{"formula": "Ga2ZnMgBa", "sg": "C2", "xc": "MACE-MPA-0 (machine-learned potential)", "heat of formation [eV per atom]": -0.33}
{"formula": "Al2MgGeO6", "sg": "R3", "xc": "r²SCAN", "elastic stiffness constant C33 [GPa]": 420.5, "elastic stiffness constant C44 [GPa]": 125.8, "Poisson's ratio from the Hill-averaged bulk and shear moduli": 0.248, "longitudinal sound velocity v_l (polycrystalline) [km s⁻¹]": 9.491, "transverse elastic wave velocity in the polycrystal [km s⁻¹]": 5.492, "Debye temperature derived from elastic moduli [K]": 871.9}
{"formula": "Ni5VAs", "sg": "P4/mmm", "xc": "DFT-LDA", "bulk modulus [GPa]": 216}
{"formula": "Mg3Zr2Hf", "sg": "I4/mmm", "xc": "r²SCAN", "density of states N(E) averaged over approximately E_F ± 0.4 eV [states/eV per atom]": 0.660}
{"formula": "Mn2P2O7", "sg": "P2_1/c", "xc": "r²SCAN", "electron effective mass m* [m₀]": 0.44}
{"formula": "CrCuTe2", "sg": "R-3m", "case": "at 4 GPa", "xc": "r²SCAN", "density of states N(E) averaged over approximately E_F ± 0.2 eV [states/eV per atom]": 0.136, "spin polarization near the Fermi level [%]": 88.07, "max. atomic spin moment m_s [μ_B]": 3.161}
{"formula": "rock-salt CdTe", "sg": "Fm-3m", "case": "+1.5% biaxial strain in the (111) plane, other dimensions held", "xc": "r²SCAN", "average nearest-neighbor distance [Å]": 3.073, "shortest center-to-vertex distance in the Cd coordination polyhedron [Å]": 3.073, "largest Cd–ligand distance in the first coordination shell [Å]": 3.073}
{"formula": "MgCuZn2Se4", "sg": "I-42m", "xc": "r²SCAN", "unit-cell parameter a [Å]": 5.646, "lattice constant c [Å]": 11.54, "density ρ [g/cm3]": 4.825, "average nearest-neighbor distance [Å]": 2.431}
{"formula": "Hf4GaS8", "sg": "F-43m", "xc": "GGA-PBEsol", "heat of formation [eV per atom]": -1.44}
{"formula": "2H-WSe2", "sg": "P63/mmc", "case": "+1.12% shear strain between [11-20] and [1-100]", "xc": "HSE", "calculated band gap [eV]": 1.52, "experiment": "unstrained WSe2 (layer-type, P63/mmc): band gap 1.2 eV"}
{"formula": "NbCo2Ag", "sg": "Pm-3m", "xc": "DFT-LDA", "remark": "doubtful: it includes the strain energy of another functional's geometry", "energy relative to the ordered Fm-3m structure [meV/atom]": 5.735}
{"formula": "Ni4Pt", "sg": "I4/mmm", "case": "spins ferromagnetic", "xc": "DFT-LDA", "density of states N(E) averaged over approximately E_F ± 0.4 eV [states/eV per atom]": 1.607, "spin polarization near the Fermi level [%]": -47.04, "max. atomic spin moment m_s [μ_B]": 0.646}
{"formula": "Na2GeBr3Cl2I", "sg": "Cm", "xc": "HSE", "remark": "doubtful", "directionally averaged hole effective mass (harmonic mean) [m₀]": 1.251}
{"formula": "Pd6PtCr", "sg": "P4/mmm", "xc": "PET-OMat-S (machine-learned potential)", "heat of formation [eV per atom]": -0.06}
{"formula": "AgF2", "sg": "Immm", "case": "+4.5% biaxial strain in the (010) plane, other dimensions held", "xc": "HSE06+D3(BJ)", "remark": "doubtful: the run may have ended in a false, metastable or unconverged electronic or spin state", "density of states N(E) averaged over approximately E_F ± 0.2 eV [states/eV per atom]": 0.146}
{"formula": "BiInHf6", "sg": "Pm-3", "xc": "HSE", "calculated band gap [eV]": 0.00}
{"formula": "ZnCu2GeS2Te2", "sg": "C2", "case": "+2.4% biaxial strain in the (001) plane", "xc": "SevenNet-l3i5+D3(BJ) (machine-learned potential)", "volume [Å^3/atom]": 22.6}
{"formula": "Sn3VN", "sg": "C2/m", "xc": "vdW-DF2", "remark": "doubtful: it includes the strain energy of another functional's geometry", "heat of formation [eV per atom]": 0.10}
{"formula": "PdY", "sg": "Cmcm", "xc": "GGA-PBEsol", "volume [Å^3/atom]": 21.6}
{"formula": "Zr6CuAuAl4", "sg": "I4/mmm", "xc": "r²SCAN", "bulk modulus [GPa]": 115}
{"formula": "PuIr3B2", "sg": "P6/mmm", "case": "+1.6% biaxial strain in the (0001) plane", "xc": "MGGAC", "density of states N(E) averaged over approximately E_F ± 0.2 eV [states/eV per atom]": 0.294, "spin polarization near the Fermi level [%]": 60.03, "max. atomic spin moment m_s [μ_B]": 5.310}
{"formula": "KAsH4", "sg": "C2", "xc": "DD-r2SCANH", "calculated band gap [eV]": 3.79}
{"formula": "Na3AsSe3", "sg": "R3c", "xc": "optB88-vdW", "remark": "doubtful: it includes the strain energy of another functional's geometry", "heat of formation [eV per atom]": -0.83}
{"formula": "IrPbBaGe2", "sg": "I4mm", "xc": "vdW-DF2", "volume [Å^3/atom]": 27.2}